{"formula": "Na3LaNd2Te6", "sg": "C2/m", "xc": "r2SCAN+rVV10", "mean atomic volume [Å³ per atom]": 33}